Simulation summary

We ran PBEsol on interstitial Al in zinc-blende GaP [F-43m] (charge +1) and found that its minimum aluminum–phosphorus separation r_min is 2.32 Å, its bond-stretching force constant k between Al and its nearest P neighbor is 8.0 eV/Å², its aluminum–phosphorus separation for the 2nd through 4th closest neighboring phosphorus atoms is 2.43 Å, its Al–P stretching force constant for the 2nd to 4th nearest P atoms is 4.9 eV/Å², its minimum aluminum–gallium separation r_min is 2.56 Å and its bond-stretching force constant k between Al and its nearest Ga neighbor is 4.6 eV/Å².